V_As with 2 H added near the interface of Al2O3 on Ga-terminated GaAs(001) (1.7 Å into the GaAs from interface 1, its upper cation-terminated (001) face against Al2O3) was studied in hybrid DFT (HSE06) (remark: one site in one model; one charge is only metastable; the passivant doesn't stay bonded at the defect; the defect moves or rebonds away from this site; includes a wider rearrangement of the stack; its depth differs with its charge; this method missed its lab check), where its Fermi level position above the GaAs VBM where the stable charge state changes between +3 and +1 equals -0.46 eV and its Fermi level position above the GaAs VBM where the stable charge state changes between +2 and +1 equals -1.43 eV.